We ran PET-OMat-S (machine-learned potential) on PtAgCuAl (Pmmm, no. 47) and found that its bulk elastic modulus is 146 GPa.